Relaxed structures from a DFT study of the ligand transfer F* + Sn(acac)2 → acac* + SnF(acac), which hands acac to a top Ca atom (originally bonded to 7 F) on CaF2(111)

They can include metastable forms and reference structures, such as a clean host or a free molecule. Learned potentials proposed many of the starting structures, and made any amorphous part.

A slab (C10Ca36F72H14O4Sn), relaxed in r2SCAN+rVV10 with the first 24 atoms held:
137
Lattice="13.2681 0 0 6.634 11.4905 0 0 0 27.5" pbc="T T F"
F -0.001 0 6.001
F 6.634 0 6
F 3.317 1.915 6
F 9.951 1.915 6.001
F 6.633 3.83 6
F 13.267 3.83 6.002
F 3.317 5.744 6
F 9.951 5.745 6
F 6.634 7.66 6.001
F 13.268 7.66 6.001
F 9.951 9.575 6.001
F 16.585 9.576 6.001
Ca 2.211 -0.001 6.802
Ca 8.845 0 6.802
Ca 5.528 1.914 6.802
Ca 12.162 1.915 6.802
Ca 2.211 3.83 6.802
Ca 8.845 3.83 6.802
Ca 5.528 5.745 6.802
Ca 12.162 5.745 6.802
Ca 8.845 7.66 6.802
Ca 15.479 7.66 6.802
Ca 5.528 9.575 6.802
Ca 12.162 9.575 6.802
F 11.058 0.002 7.589
F 1.106 1.914 7.596
F 7.737 1.917 7.586
F 4.418 3.83 7.587
F 11.058 3.834 7.603
F 7.738 5.743 7.589
F 14.371 5.742 7.596
F 11.057 7.656 7.601
F 17.69 7.662 7.584
F 7.745 9.573 7.593
F 14.377 9.58 7.582
F 11.054 11.485 7.593
F 8.852 0.014 9.13
F 5.516 1.904 9.128
F 12.162 1.928 9.138
F 8.851 3.829 9.138
F 15.47 3.827 9.137
F 5.521 5.743 9.129
F 8.848 7.654 9.138
F 15.479 7.658 9.127
F 5.54 9.581 9.129
F 12.161 9.569 9.133
F 8.846 11.487 9.141
F 12.162 5.744 9.152
Ca 11.066 0.008 9.912
Ca 7.736 1.917 9.909
Ca 14.367 1.922 9.933
Ca 4.414 3.822 9.909
Ca 7.74 5.737 9.918
Ca 14.367 5.732 9.93
Ca 17.688 7.663 9.903
Ca 7.76 9.575 9.937
Ca 14.385 9.589 9.891
Ca 11.046 11.469 9.938
Ca 11.064 3.844 9.957
Ca 11.043 7.659 9.952
F 13.269 0.014 10.704
F 3.308 1.906 10.715
F 9.963 1.933 10.726
F 6.615 3.81 10.68
F 9.94 5.74 10.741
F 16.578 5.744 10.706
F 6.629 7.66 10.694
F 13.285 7.674 10.687
F 16.605 9.582 10.682
F 13.26 11.489 10.696
F 13.266 3.826 10.758
F 9.959 9.559 10.751
F 7.733 1.906 12.227
F 4.408 3.823 12.236
F 7.683 5.689 12.228
F 17.669 7.665 12.233
F 14.438 9.614 12.202
F 17.695 11.485 12.243
F 14.371 1.921 12.29
F 11.077 3.862 12.342
F 14.371 5.74 12.278
F 11.087 7.64 12.299
F 7.725 9.608 12.26
F 11.05 11.483 12.282
Ca 6.648 0.018 13.023
Ca 3.326 1.895 13.033
Ca 9.944 1.915 13.039
Ca 6.6 3.814 13.009
Ca 16.583 5.743 13.031
Ca 6.589 7.653 12.995
Ca 13.336 7.747 12.959
Ca 16.602 9.593 13.028
Ca 6.641 11.472 13.02
Ca 9.877 5.739 13.108
Ca 13.29 3.809 13.153
Ca 9.992 9.532 13.194
F 8.716 7.623 13.659
F 8.772 3.773 13.83
F 5.499 5.738 13.846
F 15.494 7.68 13.836
F 12.284 9.601 13.774
F 2.198 0.026 13.897
F 8.858 0.012 13.852
F 5.528 1.919 13.852
F 12.141 1.863 13.863
F 2.261 3.821 13.876
F 12.231 5.845 13.865
F 18.79 9.572 13.869
O 10.242 5.825 15.585
O 10.223 8.702 15.582
H 13.404 1.702 15.654
H 1.628 2.616 15.834
O 12.973 4.33 15.847
H 8.317 4.157 16.037
Sn 12.221 6.419 16.054
H 8.651 10.584 16.051
C 9.208 8.525 16.279
C 14.003 2.278 16.364
C 9.237 6.023 16.415
H 7.281 9.492 16.403
C 8.331 9.71 16.615
C 13.205 3.474 16.777
C 8.772 7.257 16.791
C 8.589 4.768 16.901
H 1.01 1.648 17.207
H 9.327 4.191 17.466
H 7.718 4.96 17.523
H 7.913 7.271 17.45
H 8.403 9.918 17.687
C 12.759 3.564 18.097
O 11.642 5.66 18.053
C 11.982 4.591 18.649
H 13.01 2.738 18.747
C 11.496 4.465 20.064
H 10.415 4.617 20.082
H 11.74 3.504 20.51
H 11.937 5.265 20.662

A slab (C10Ca36F72H14O4Sn), relaxed in r2SCAN+rVV10 with the first 24 atoms held:
137
Lattice="13.2681 0 0 6.634 11.4905 0 0 0 27.5" pbc="T T F"
F -0.001 0 6.001
F 6.634 0 6
F 3.317 1.915 6
F 9.951 1.915 6.001
F 6.633 3.83 6
F 13.267 3.83 6.002
F 3.317 5.744 6
F 9.951 5.745 6
F 6.634 7.66 6.001
F 13.268 7.66 6.001
F 9.951 9.575 6.001
F 16.585 9.576 6.001
Ca 2.211 -0.001 6.802
Ca 8.845 0 6.802
Ca 5.528 1.914 6.802
Ca 12.162 1.915 6.802
Ca 2.211 3.83 6.802
Ca 8.845 3.83 6.802
Ca 5.528 5.745 6.802
Ca 12.162 5.745 6.802
Ca 8.845 7.66 6.802
Ca 15.479 7.66 6.802
Ca 5.528 9.575 6.802
Ca 12.162 9.575 6.802
F 11.057 0.002 7.589
F 1.106 1.914 7.596
F 7.737 1.917 7.586
F 4.418 3.83 7.587
F 11.058 3.834 7.603
F 7.738 5.742 7.589
F 14.371 5.743 7.596
F 11.057 7.656 7.601
F 17.69 7.662 7.584
F 7.745 9.573 7.593
F 14.377 9.58 7.582
F 11.054 11.485 7.593
F 8.852 0.014 9.13
F 5.516 1.904 9.128
F 12.162 1.928 9.138
F 8.851 3.828 9.137
F 15.47 3.828 9.137
F 5.521 5.743 9.129
F 8.847 7.654 9.138
F 15.479 7.658 9.127
F 5.541 9.581 9.13
F 12.161 9.57 9.133
F 8.846 11.487 9.14
F 12.162 5.744 9.152
Ca 11.067 0.008 9.913
Ca 7.736 1.917 9.909
Ca 14.367 1.922 9.932
Ca 4.414 3.822 9.909
Ca 7.74 5.737 9.918
Ca 14.367 5.733 9.93
Ca 17.688 7.663 9.903
Ca 7.76 9.575 9.938
Ca 14.385 9.589 9.892
Ca 11.046 11.469 9.938
Ca 11.064 3.844 9.956
Ca 11.042 7.66 9.952
F 13.27 0.015 10.704
F 3.308 1.906 10.714
F 9.963 1.932 10.726
F 6.615 3.81 10.681
F 9.94 5.739 10.741
F 16.578 5.744 10.707
F 6.629 7.659 10.693
F 13.284 7.674 10.688
F 16.605 9.582 10.682
F 13.26 11.489 10.696
F 13.266 3.826 10.757
F 9.959 9.559 10.752
F 7.733 1.906 12.228
F 4.408 3.823 12.237
F 7.684 5.689 12.228
F 17.669 7.667 12.234
F 14.439 9.614 12.202
F 17.697 11.485 12.244
F 14.371 1.923 12.288
F 11.077 3.86 12.343
F 14.372 5.74 12.279
F 11.084 7.641 12.3
F 7.724 9.607 12.259
F 11.05 11.484 12.281
Ca 6.647 0.018 13.024
Ca 3.325 1.894 13.033
Ca 9.945 1.914 13.039
Ca 6.6 3.814 13.01
Ca 16.582 5.743 13.032
Ca 6.589 7.65 12.993
Ca 13.336 7.747 12.958
Ca 16.603 9.593 13.029
Ca 6.644 11.474 13.021
Ca 9.879 5.739 13.109
Ca 13.291 3.809 13.152
Ca 9.989 9.534 13.194
F 8.714 7.622 13.66
F 8.772 3.772 13.833
F 5.499 5.739 13.846
F 15.495 7.68 13.835
F 12.283 9.603 13.773
F 2.197 0.025 13.892
F 8.858 0.011 13.852
F 5.527 1.919 13.852
F 12.142 1.863 13.864
F 2.26 3.821 13.877
F 12.229 5.843 13.859
F 5.525 9.572 13.874
O 10.25 5.822 15.589
O 10.217 8.699 15.582
H 13.372 1.705 15.682
H 1.604 2.61 15.833
O 12.975 4.346 15.853
Sn 12.225 6.438 16.045
H 7.337 9.544 15.978
H 8.351 4.135 16.053
H 8.734 10.611 16.227
C 9.193 8.514 16.264
C 13.984 2.285 16.378
C 9.245 6.015 16.419
C 8.27 9.679 16.539
C 13.2 3.491 16.786
C 8.77 7.246 16.789
C 8.609 4.757 16.913
H 0.997 1.662 17.224
H 7.909 7.256 17.446
H 9.349 4.194 17.489
H 7.731 4.944 17.526
H 7.998 9.716 17.596
C 12.758 3.593 18.108
O 11.664 5.701 18.056
C 11.997 4.633 18.657
H 13.001 2.768 18.762
C 11.517 4.523 20.076
H 10.432 4.638 20.093
H 11.792 3.58 20.543
H 11.93 5.352 20.654

A slab (C10Ca36F72H14O4Sn), relaxed in r2SCAN+rVV10 with the first 24 atoms held:
137
Lattice="13.2681 0 0 6.634 11.4905 0 0 0 27.5" pbc="T T F"
F -0.001 0 6.001
F 6.634 0 6
F 3.317 1.915 6
F 9.951 1.915 6.001
F 6.633 3.83 6
F 13.267 3.83 6.002
F 3.317 5.744 6
F 9.951 5.745 6
F 6.634 7.66 6.001
F 13.268 7.66 6.001
F 9.951 9.575 6.001
F 16.585 9.576 6.001
Ca 2.211 -0.001 6.802
Ca 8.845 0 6.802
Ca 5.528 1.914 6.802
Ca 12.162 1.915 6.802
Ca 2.211 3.83 6.802
Ca 8.845 3.83 6.802
Ca 5.528 5.745 6.802
Ca 12.162 5.745 6.802
Ca 8.845 7.66 6.802
Ca 15.479 7.66 6.802
Ca 5.528 9.575 6.802
Ca 12.162 9.575 6.802
F 11.056 -0.001 7.589
F 1.108 1.912 7.587
F 7.742 1.92 7.585
F 4.424 3.829 7.588
F 11.057 3.831 7.587
F 7.74 5.746 7.587
F 14.373 5.745 7.594
F 11.058 7.664 7.606
F 17.686 7.661 7.588
F 7.74 9.575 7.595
F 14.369 9.572 7.597
F 11.056 11.485 7.597
F 5.524 1.905 9.129
F 12.165 1.913 9.128
F 2.212 3.827 9.133
F 8.851 3.84 9.132
F 5.526 5.75 9.128
F 12.159 5.753 9.14
F 8.85 7.663 9.14
F 15.473 7.662 9.138
F 5.527 9.574 9.134
F 8.849 11.485 9.137
F 15.475 11.483 9.13
F 12.161 9.575 9.153
Ca 1.109 1.908 9.912
Ca 7.744 1.923 9.9
Ca 4.422 3.825 9.912
Ca 11.058 3.832 9.91
Ca 7.739 5.749 9.911
Ca 14.367 5.752 9.929
Ca 17.684 7.665 9.915
Ca 7.748 9.575 9.933
Ca 14.37 9.564 9.939
Ca 11.05 11.476 9.942
Ca 17.69 11.485 9.919
Ca 11.063 7.676 9.967
F 6.643 0.013 10.706
F 3.321 1.908 10.716
F 9.952 1.903 10.689
F 6.623 3.827 10.686
F 13.27 3.826 10.693
F 3.32 5.742 10.7
F 9.958 5.764 10.725
F 6.629 7.664 10.7
F 16.582 9.579 10.72
F 6.634 11.488 10.707
F 13.266 7.653 10.753
F 9.939 9.572 10.757
F 1.106 1.907 12.238
F 7.76 1.965 12.224
F 4.424 3.829 12.248
F 11.041 3.799 12.22
F 7.709 5.714 12.223
F 17.68 7.663 12.244
F 14.391 5.728 12.262
F 7.716 9.586 12.279
F 14.383 9.572 12.275
F 11.06 11.48 12.284
F 17.701 11.489 12.257
F 11.075 7.707 12.351
Ca 13.26 0.001 13.042
Ca 6.683 0.077 12.991
Ca 3.321 1.907 13.045
Ca 9.964 1.929 13.026
Ca 6.634 3.843 13.03
Ca 13.275 3.8 13.001
Ca 3.321 5.725 13.021
Ca 9.941 5.736 13.033
Ca 6.596 7.652 13.01
Ca 16.565 9.584 13.064
Ca 13.293 7.628 13.15
Ca 9.902 9.573 13.163
F 12.147 5.652 13.732
F 8.756 7.592 13.748
F 8.861 0.055 13.802
F 5.548 1.938 13.825
F 15.526 7.611 13.845
F 2.182 0.034 13.853
F 12.166 1.92 13.857
F 2.21 3.816 13.855
F 8.849 3.84 13.866
F 5.519 5.748 13.862
F 18.78 9.569 13.882
F 12.273 9.691 13.857
O 12.592 7.755 15.641
O 10.169 9.074 15.694
H 16.729 8.056 15.781
H 13.585 5.488 15.921
H 7.722 8.667 16.026
O 14.509 9.571 16.143
C 11.911 6.795 16.151
C 9.738 7.986 16.2
Sn 12.307 9.933 16.189
H 17.052 9.712 16.295
H 12.067 4.652 16.371
C 10.546 6.863 16.44
C 12.669 5.55 16.506
H 7.868 6.947 16.499
C 8.294 7.944 16.607
C 16.654 8.75 16.623
H 10.084 5.995 16.894
C 15.199 8.897 16.968
H 17.25 8.369 17.45
H 12.956 5.613 17.561
H 8.224 8.23 17.662
C 14.724 8.287 18.143
O 12.434 8.963 18.158
H 15.451 7.736 18.723
C 13.43 8.349 18.666
H 12.286 6.98 19.823
C 13.134 7.653 19.966
H 13.986 7.097 20.352
H 12.822 8.397 20.702

A slab (C5Ca36F71H7O2), relaxed in r2SCAN+rVV10 with the first 24 atoms held:
121
Lattice="13.2681 0 0 6.634 11.4905 0 0 0 27.5" pbc="T T F"
F -0.001 0 6.001
F 6.634 0 6
F 3.317 1.915 6
F 9.951 1.915 6.001
F 6.633 3.83 6
F 13.267 3.83 6.002
F 3.317 5.744 6
F 9.951 5.745 6
F 6.634 7.66 6.001
F 13.268 7.66 6.001
F 9.951 9.575 6.001
F 16.585 9.576 6.001
Ca 2.211 -0.001 6.802
Ca 8.845 0 6.802
Ca 5.528 1.914 6.802
Ca 12.162 1.915 6.802
Ca 2.211 3.83 6.802
Ca 8.845 3.83 6.802
Ca 5.528 5.745 6.802
Ca 12.162 5.745 6.802
Ca 8.845 7.66 6.802
Ca 15.479 7.66 6.802
Ca 5.528 9.575 6.802
Ca 12.162 9.575 6.802
F 11.054 0 7.588
F 1.106 1.913 7.588
F 7.741 1.92 7.591
F 4.424 3.829 7.589
F 11.056 3.829 7.586
F 7.74 5.747 7.588
F 14.375 5.743 7.597
F 4.423 7.659 7.586
F 11.063 7.664 7.601
F 7.735 9.576 7.591
F 14.366 9.571 7.601
F 11.057 11.488 7.594
F 2.214 -0.001 9.133
F 5.527 1.912 9.133
F 12.16 1.913 9.131
F 2.215 3.822 9.137
F 8.853 3.844 9.137
F 5.531 5.746 9.131
F 12.16 5.744 9.135
F 8.861 7.664 9.131
F 15.481 7.661 9.135
F 12.16 9.579 9.15
F 18.779 9.575 9.136
F 15.467 11.479 9.131
Ca 7.741 1.918 9.912
Ca 14.371 1.913 9.916
Ca 4.425 3.831 9.915
Ca 11.059 3.831 9.917
Ca 14.371 5.749 9.94
Ca 7.748 5.756 9.915
Ca 17.688 7.658 9.917
Ca 7.736 9.574 9.912
Ca 11.059 11.485 9.926
Ca 17.676 11.488 9.915
Ca 11.083 7.668 9.952
Ca 14.353 9.556 9.952
F 6.638 0.012 10.72
F 3.326 1.899 10.717
F 9.938 1.902 10.69
F 6.64 3.836 10.699
F 13.269 3.826 10.706
F 3.319 5.742 10.706
F 9.971 5.779 10.734
F 13.278 7.641 10.732
F 6.651 7.664 10.69
F 9.938 9.577 10.72
F 16.546 9.575 10.734
F 19.893 11.487 10.698
F 11.049 0.005 12.242
F 1.104 1.903 12.24
F 7.742 1.932 12.25
F 4.433 3.825 12.24
F 11.031 3.787 12.217
F 7.739 5.754 12.242
F 4.472 7.661 12.217
F 7.722 9.581 12.25
F 14.39 5.717 12.282
F 11.111 7.757 12.336
F 14.262 9.576 12.336
F 11.08 11.449 12.282
Ca 6.657 0.047 13.042
Ca 13.242 0.003 13.028
Ca 3.314 1.919 13.028
Ca 9.952 1.922 13.033
Ca 13.265 3.812 13.036
Ca 6.643 3.853 13.028
Ca 3.334 5.737 13.037
Ca 9.951 5.747 13.041
Ca 6.625 7.662 13.032
Ca 9.897 9.579 13.042
Ca 16.583 9.576 13.041
Ca 13.309 7.587 13.212
F 2.177 0.007 13.832
F 8.847 0.017 13.836
F 5.538 1.947 13.832
F 12.157 1.904 13.844
F 2.231 3.795 13.838
F 8.842 3.84 13.842
F 12.093 5.635 13.75
F 5.539 5.743 13.844
F 8.83 7.667 13.836
F 15.609 7.664 13.751
F 18.789 9.583 13.842
O 12.087 9.706 14.349
O 13.433 7.372 15.481
H 5.092 0.59 15.568
C 11.949 9.942 15.626
H 10.209 11.205 15.568
C 11.218 11.209 15.993
C 13.117 7.917 16.551
C 12.407 9.147 16.658
H 11.143 11.339 17.07
H 14.031 6.313 17.633
H 12.203 9.497 17.661
C 13.506 7.242 17.845
H 12.619 7.034 18.447
H 14.147 7.899 18.437

A slab (C10Ca36F72H14O4Sn), relaxed in r2SCAN+rVV10 with the first 24 atoms held:
137
Lattice="13.2681 0 0 6.634 11.4905 0 0 0 27.5" pbc="T T F"
F -0.001 0 6.001
F 6.634 0 6
F 3.317 1.915 6
F 9.951 1.915 6.001
F 6.633 3.83 6
F 13.267 3.83 6.002
F 3.317 5.744 6
F 9.951 5.745 6
F 6.634 7.66 6.001
F 13.268 7.66 6.001
F 9.951 9.575 6.001
F 16.585 9.576 6.001
Ca 2.211 -0.001 6.802
Ca 8.845 0 6.802
Ca 5.528 1.914 6.802
Ca 12.162 1.915 6.802
Ca 2.211 3.83 6.802
Ca 8.845 3.83 6.802
Ca 5.528 5.745 6.802
Ca 12.162 5.745 6.802
Ca 8.845 7.66 6.802
Ca 15.479 7.66 6.802
Ca 5.528 9.575 6.802
Ca 12.162 9.575 6.802
F 11.058 0.002 7.589
F 1.106 1.914 7.596
F 7.737 1.917 7.586
F 4.418 3.83 7.587
F 11.058 3.834 7.603
F 7.738 5.743 7.589
F 14.371 5.743 7.596
F 11.057 7.656 7.6
F 17.69 7.662 7.584
F 7.745 9.574 7.593
F 14.377 9.58 7.582
F 11.054 11.485 7.593
F 8.852 0.014 9.13
F 5.516 1.904 9.128
F 12.162 1.928 9.138
F 8.851 3.829 9.137
F 15.47 3.828 9.136
F 5.521 5.743 9.129
F 8.847 7.654 9.138
F 15.479 7.658 9.127
F 5.54 9.58 9.13
F 12.161 9.569 9.133
F 8.846 11.488 9.14
F 12.161 5.744 9.152
Ca 11.066 0.008 9.913
Ca 7.735 1.916 9.909
Ca 14.367 1.922 9.933
Ca 4.414 3.822 9.909
Ca 7.74 5.737 9.918
Ca 14.367 5.733 9.93
Ca 17.688 7.663 9.903
Ca 7.76 9.575 9.938
Ca 14.385 9.589 9.892
Ca 11.046 11.469 9.938
Ca 11.064 3.844 9.956
Ca 11.043 7.659 9.952
F 13.27 0.015 10.704
F 3.308 1.906 10.714
F 9.962 1.932 10.725
F 6.615 3.81 10.68
F 9.94 5.74 10.741
F 16.578 5.744 10.706
F 6.629 7.66 10.694
F 13.285 7.674 10.688
F 16.605 9.582 10.683
F 13.26 11.489 10.696
F 13.267 3.826 10.758
F 9.959 9.559 10.751
F 7.732 1.905 12.227
F 4.408 3.824 12.237
F 7.683 5.689 12.227
F 17.669 7.666 12.234
F 14.438 9.615 12.203
F 17.696 11.485 12.243
F 14.371 1.922 12.289
F 11.077 3.86 12.341
F 14.371 5.74 12.279
F 11.086 7.641 12.299
F 7.724 9.608 12.259
F 11.05 11.484 12.281
Ca 6.647 0.018 13.024
Ca 3.325 1.896 13.033
Ca 9.944 1.914 13.038
Ca 6.6 3.814 13.01
Ca 16.582 5.744 13.032
Ca 6.589 7.652 12.995
Ca 13.335 7.747 12.959
Ca 16.602 9.593 13.029
Ca 6.643 11.473 13.021
Ca 9.878 5.738 13.107
Ca 13.29 3.81 13.153
Ca 9.99 9.533 13.191
F 8.717 7.623 13.654
F 8.772 3.772 13.829
F 5.5 5.74 13.848
F 15.494 7.681 13.835
F 12.281 9.602 13.774
F 2.199 0.026 13.893
F 8.858 0.012 13.852
F 5.527 1.919 13.852
F 12.141 1.863 13.863
F 2.26 3.822 13.876
F 12.228 5.844 13.861
F 18.791 9.571 13.872
O 10.244 5.815 15.585
O 10.211 8.693 15.588
H 13.391 1.706 15.665
H 1.619 2.617 15.834
O 12.975 4.34 15.85
H 8.338 4.126 16.042
Sn 12.218 6.428 16.049
H 8.654 10.58 16.091
H 7.26 9.472 16.166
C 9.181 8.506 16.26
C 13.996 2.284 16.37
C 9.234 6.006 16.41
C 8.266 9.673 16.55
C 13.204 3.484 16.781
C 8.753 7.236 16.776
C 8.599 4.747 16.902
H 1.005 1.656 17.213
H 7.888 7.245 17.427
H 9.34 4.183 17.476
H 7.722 4.933 17.518
H 8.169 9.81 17.63
C 12.757 3.577 18.102
O 11.65 5.678 18.054
C 11.986 4.61 18.652
H 13.004 2.751 18.753
C 11.501 4.489 20.068
H 10.418 4.619 20.083
H 11.763 3.537 20.524
H 11.924 5.305 20.658

A slab (C10Ca36F72H14O4Sn), relaxed in r2SCAN+rVV10 with the first 24 atoms held:
137
Lattice="13.2681 0 0 6.634 11.4905 0 0 0 27.5" pbc="T T F"
F -0.001 0 6.001
F 6.634 0 6
F 3.317 1.915 6
F 9.951 1.915 6.001
F 6.633 3.83 6
F 13.267 3.83 6.002
F 3.317 5.744 6
F 9.951 5.745 6
F 6.634 7.66 6.001
F 13.268 7.66 6.001
F 9.951 9.575 6.001
F 16.585 9.576 6.001
Ca 2.211 -0.001 6.802
Ca 8.845 0 6.802
Ca 5.528 1.914 6.802
Ca 12.162 1.915 6.802
Ca 2.211 3.83 6.802
Ca 8.845 3.83 6.802
Ca 5.528 5.745 6.802
Ca 12.162 5.745 6.802
Ca 8.845 7.66 6.802
Ca 15.479 7.66 6.802
Ca 5.528 9.575 6.802
Ca 12.162 9.575 6.802
F 11.058 0.002 7.589
F 1.106 1.914 7.596
F 7.737 1.917 7.586
F 4.418 3.829 7.587
F 11.058 3.834 7.603
F 7.738 5.742 7.589
F 14.371 5.743 7.596
F 11.057 7.656 7.601
F 17.69 7.662 7.584
F 7.745 9.574 7.593
F 14.377 9.58 7.582
F 11.054 11.485 7.593
F 8.852 0.014 9.13
F 5.516 1.904 9.128
F 12.162 1.928 9.138
F 8.851 3.828 9.138
F 15.47 3.827 9.137
F 5.521 5.743 9.129
F 8.848 7.654 9.138
F 15.479 7.658 9.127
F 5.541 9.58 9.13
F 12.161 9.569 9.134
F 8.846 11.487 9.14
F 12.161 5.744 9.152
Ca 11.067 0.008 9.913
Ca 7.736 1.916 9.909
Ca 14.368 1.922 9.932
Ca 4.414 3.822 9.909
Ca 7.74 5.737 9.918
Ca 14.367 5.733 9.93
Ca 17.688 7.663 9.903
Ca 7.76 9.575 9.938
Ca 14.385 9.589 9.892
Ca 11.046 11.468 9.938
Ca 11.064 3.844 9.956
Ca 11.043 7.659 9.953
F 13.27 0.015 10.703
F 3.308 1.905 10.714
F 9.963 1.933 10.727
F 6.614 3.81 10.68
F 9.94 5.739 10.742
F 16.577 5.744 10.707
F 6.628 7.659 10.693
F 13.285 7.674 10.688
F 16.605 9.582 10.682
F 13.26 11.489 10.695
F 13.267 3.826 10.757
F 9.959 9.559 10.752
F 7.733 1.905 12.227
F 4.408 3.823 12.237
F 7.683 5.688 12.227
F 17.669 7.667 12.234
F 14.439 9.614 12.202
F 17.697 11.484 12.243
F 14.371 1.922 12.288
F 11.078 3.862 12.343
F 14.371 5.74 12.279
F 11.086 7.64 12.301
F 7.723 9.607 12.259
F 11.051 11.484 12.281
Ca 6.648 0.018 13.024
Ca 3.325 1.894 13.033
Ca 9.945 1.914 13.039
Ca 6.6 3.813 13.01
Ca 16.582 5.743 13.032
Ca 6.589 7.65 12.992
Ca 13.335 7.747 12.959
Ca 16.602 9.593 13.029
Ca 6.644 11.474 13.02
Ca 9.878 5.739 13.109
Ca 13.29 3.808 13.152
Ca 9.989 9.534 13.195
F 8.714 7.622 13.659
F 8.772 3.772 13.833
F 5.499 5.738 13.846
F 15.494 7.68 13.836
F 12.283 9.602 13.773
F 2.197 0.026 13.892
F 8.858 0.011 13.853
F 5.527 1.918 13.852
F 12.142 1.863 13.862
F 2.261 3.821 13.876
F 12.231 5.845 13.866
F 18.793 9.572 13.873
O 10.245 5.824 15.587
O 10.213 8.703 15.581
H 13.39 1.695 15.675
H 1.615 2.613 15.82
O 12.975 4.334 15.849
H 7.339 9.549 15.965
H 8.345 4.139 16.051
Sn 12.223 6.425 16.052
H 8.733 10.615 16.231
C 9.19 8.518 16.264
C 13.999 2.28 16.368
C 9.241 6.018 16.418
C 8.265 9.682 16.536
C 13.208 3.48 16.781
C 8.768 7.25 16.79
C 8.604 4.761 16.911
H 1.02 1.66 17.214
H 7.909 7.26 17.448
H 9.343 4.197 17.487
H 7.725 4.948 17.525
H 7.983 9.715 17.591
C 12.766 3.574 18.103
O 11.65 5.67 18.055
C 11.992 4.603 18.653
H 13.019 2.749 18.754
C 11.509 4.482 20.07
H 10.425 4.61 20.087
H 11.773 3.531 20.527
H 11.931 5.299 20.659

A slab (C10Ca36F72H14O4Sn), relaxed in r2SCAN+rVV10 with the first 24 atoms held:
137
Lattice="13.2681 0 0 6.634 11.4905 0 0 0 27.5" pbc="T T F"
F -0.001 0 6.001
F 6.634 0 6
F 3.317 1.915 6
F 9.951 1.915 6.001
F 6.633 3.83 6
F 13.267 3.83 6.002
F 3.317 5.744 6
F 9.951 5.745 6
F 6.634 7.66 6.001
F 13.268 7.66 6.001
F 9.951 9.575 6.001
F 16.585 9.576 6.001
Ca 2.211 -0.001 6.802
Ca 8.845 0 6.802
Ca 5.528 1.914 6.802
Ca 12.162 1.915 6.802
Ca 2.211 3.83 6.802
Ca 8.845 3.83 6.802
Ca 5.528 5.745 6.802
Ca 12.162 5.745 6.802
Ca 8.845 7.66 6.802
Ca 15.479 7.66 6.802
Ca 5.528 9.575 6.802
Ca 12.162 9.575 6.802
F 4.418 -0.001 7.606
F 11.051 -0.001 7.585
F 1.11 1.913 7.596
F 7.738 1.916 7.587
F 4.423 3.829 7.594
F 11.056 3.83 7.589
F 7.741 5.748 7.587
F 14.374 5.741 7.589
F 4.422 7.661 7.588
F 11.056 7.66 7.595
F 7.744 9.577 7.597
F 14.372 9.575 7.587
F 8.833 0 9.132
F 5.523 1.908 9.14
F 12.171 1.915 9.13
F 2.213 3.824 9.138
F 8.845 3.834 9.129
F 5.531 5.746 9.132
F 12.163 5.745 9.133
F 8.848 7.667 9.137
F 15.476 7.656 9.128
F 5.539 9.576 9.13
F 12.157 9.578 9.141
F 2.212 -0.001 9.153
Ca 11.048 -0.001 9.899
Ca 1.118 1.917 9.939
Ca 7.736 1.915 9.911
Ca 4.42 3.82 9.928
Ca 11.062 3.832 9.919
Ca 14.373 5.737 9.915
Ca 7.743 5.751 9.912
Ca 4.427 7.661 9.912
Ca 11.052 7.667 9.933
Ca 7.755 9.576 9.941
Ca 14.37 9.572 9.912
Ca 11.04 11.488 9.967
F 13.252 0.001 10.704
F 9.96 1.922 10.688
F 6.636 3.834 10.693
F 13.266 3.826 10.72
F 3.318 5.748 10.699
F 9.952 5.746 10.708
F 6.637 7.666 10.715
F 13.266 7.654 10.701
F 16.593 9.567 10.684
F 13.248 11.487 10.726
F 3.324 1.917 10.753
F 9.959 9.568 10.758
F 7.773 1.917 12.221
F 7.745 5.749 12.239
F 14.376 5.736 12.244
F 4.423 7.662 12.247
F 14.414 9.565 12.224
F 17.637 11.482 12.223
F 14.373 1.925 12.276
F 11.054 3.841 12.257
F 4.43 3.852 12.262
F 11.059 7.636 12.279
F 7.745 9.582 12.284
F 11.008 11.485 12.351
Ca 13.177 0.004 12.99
Ca 9.933 1.919 13.025
Ca 6.656 3.851 13.003
Ca 9.954 5.738 13.042
Ca 3.332 5.759 13.02
Ca 13.293 7.633 13.01
Ca 6.639 7.667 13.045
Ca 16.573 9.569 13.028
Ca 13.281 11.487 13.034
Ca 13.271 3.81 13.064
Ca 3.333 1.953 13.151
Ca 9.976 9.536 13.162
F 5.617 1.949 13.739
F 2.059 0.036 13.849
F 12.108 1.901 13.801
F 15.499 3.896 13.844
F 12.263 9.533 13.752
F 18.766 9.58 13.825
F 8.841 3.83 13.857
F 12.175 5.736 13.881
F 5.539 5.751 13.855
F 8.829 7.617 13.853
F 15.48 7.651 13.861
F 15.47 11.488 13.865
O 3.564 1.284 15.642
O 10.26 10.016 15.694
H 14.52 4.726 15.777
H 5.042 3.27 15.925
H 11.831 8.097 16.025
O 14.302 2.046 16.139
C 4.732 1.17 16.161
C 11.416 10.183 16.206
Sn 8.45 11.445 16.184
H 12.919 4.186 16.283
H 6.51 2.37 16.414
C 5.429 2.448 16.524
H 13.248 9.079 16.508
C 11.984 11.443 16.453
C 13.95 4.316 16.616
C 12.171 8.95 16.61
H 12.964 11.474 16.913
C 14.542 2.98 16.964
H 13.981 5.022 17.443
H 5.209 2.672 17.573
H 11.953 8.743 17.663
C 2.034 2.87 18.142
O 2.584 0.545 18.158
C 2.62 1.715 18.668
H 15.418 3.774 18.723
H 4.368 1.395 19.835
C 3.364 1.804 19.971
H 3.429 2.821 20.353
H 2.865 1.172 20.708
